| compound | space group | case | functional | CBM effective mass [mₑ] |
|---|---|---|---|---|
| β-Li₃AsO₄ | - | (001) biaxial strain, ε = +1% | GGA-PBE | 0.61 |
| ordered Ga₀.₅Al₀.₅N | P3m1, no. 156 | - | GGA-PBE | 0.26 |
| Sr2TiSnO6 | I4/m | +2.4% biaxial strain in the (001) plane | GGA-PBE | 0.59 |
| ordered In₀.₅Ga₁.₅O₃ | R3, no. 146 | - | GGA-PBE | 0.18 |
| Ga₂AlN₃ | Cmc2₁, no. 36 | (001) biaxial strain, ε = -1.6% | GLLB-SC | 0.25 |
| GeSi₂O₆ | C222, no. 21 | (001) biaxial strain, ε = -1.5% | GGA-PBE | 0.54 |
| ordered Mg₀.₇₅Hg₀.₂₅F₂ | Pmmm, no. 47 | - | GGA-PBE | 0.72 |
| orthorhombic perovskite MgGeO₃ | - | - | GGA-PBEsol | 0.38 |